At the GGA-PBEsol level, Mg4Cd4S4TeSe3 in I4/mmm shows a ΔE_f of -0.85 eV/atom. At the GGA-PBEsol level, Ru_Ir× in La2RuIrP2O2 in P-4m2 (32-atom simulation cell) shows a density of states within about 0.4 eV of the Fermi energy of 0.155 states/eV per atom.